Within rSCAN, CaRhSi₃ (I4mm) (remark: doubtful: it includes the strain energy of another functional's geometry) is found to have an enthalpy of formation of -0.62 eV/atom.

Ga₂Li₂S₃Se (C2) was studied in PET-OMAD-S (machine-learned potential), where its enthalpy of formation equals -1.00 eV/atom.